Simulation summary

Formula & Symmetry & Case & Theory & Result \\
\hline
orthorhombic Co7 Ni2 & Immm, no. 71 & - & PBEsol & lattice parameter along the a axis 2.445 Å; cell length b 3.472 Å; c-axis lattice parameter 22.06 Å; ρ_calc 9.397 g/cm3; average nearest-neighbour interatomic distance 2.443 Å; min. Co–1NN distance 2.439 Å \\
tetragonal CHN & I4mm, no. 107 & at 4 GPa & PBE0 & computed min. direct gap 8.479 eV \\